DFT results

compound	space group	case	theory	remark	result
ZrTl6	Fm-3m	on the lattice of ZrIn6	MS2	doubtful	DOS within ~0.2 eV of EF 0.442 states/eV per atom
InAl3P4	Amm2	+1% biaxial strain in the (100) plane	GGA-PBEsol	-	static dielectric constant κ 11.4
Ga₅Al₂As₄Sb₃	R3m	-	GGA-PBEsol	-	V/N 25.3 Å³/atom
AgAuSrO2	C2/c	-	WC	doubtful: it includes the strain energy of another functional's geometry	ΔEf -1.14 eV atom⁻¹
ordered SnS₀.₆₂₅Se₀.₁₂₅Te₀.₂₅	P2/m	-	GGA-PBEsol	-	V/N 25.8 Å³/atom
Al₃BAs₄	Cm	with the lattice vectors of Ga₃BAs₄	r2SCANh	-	calculated min. direct gap 1.717 eV
La₄TaAs₂Te	P2/m	-	r2SCAN+SOC	-	ΔEf -0.87 eV atom⁻¹
NbZnI₄	C2/m	-	PET-MAD-S 1.6 (machine-learned potential)	doubtful: it includes the strain energy of another functional's geometry	ΔEf -0.53 eV atom⁻¹
Ni6BBi2	Fm-3m	+1% uniaxial strain along [110]	PET-OMAD-S (machine-learned potential)	-	V/N 12.8 Å³/atom
Tm₃PbSi	Pm-3m	-	PET-OMat-S (machine-learned potential)	-	Voigt–Reuss–Hill shear modulus 33.95 GPa; Young's modulus (Voigt–Reuss–Hill average) 84.06 GPa; elastic tensor component C11 153.1 GPa; elastic tensor component C12 3.69 GPa; elastic tensor component C44 18.74 GPa; ν_VRH 0.238
Hf₂TaS₅Te	P3m1	-	HSE06+D3(BJ)	-	DOS within ~0.2 eV of EF 0.288 states/eV per atom
Mg₂MoInO₆	R3	+2% biaxial strain parallel to (0001)	CAM-B3LYP	-	total magnetic moment per atom 0.10 μB per atom
Cu5PO4Te	P4/nmm	-	MACE-MPA-0 (machine-learned potential)	without LO-TO splitting	highest phonon wavenumber at q = 0 (without LO–TO splitting) 929 cm-1
Ta3WAl12	Immm	+2% biaxial strain in the (001) plane	GGA-PBEsol	-	V/N 15.9 Å³/atom
Tl₂O	R-3m	ε_[11-20] = -0.75%, uniaxial	LDA	-	strain energy Es 0.163 meV/atom; σ (uniaxial, tension positive) -0.329 GPa
MoTlOF₂	P4/mmm	P4/mmm-type ordering	BLYP	-	DOS within ~0.4 eV of EF 0.554 states/eV per atom; maximum site-projected spin moment 0.000 μ_B